Calculated properties

ZrN (zirconium mononitride) (No. 194), (10-10) slab, d_slab = 5.5 Å
functional: DFT-LDA
work function: 3.73 eV
experimental value: ZrN (Fm-3m): work function 3.9 eV

In5AlN6 (P3m1)
functional: r²SCAN
calculated widest gap near the Fermi level: 0.369 eV
calculated gap between filled and empty levels: 0.369 eV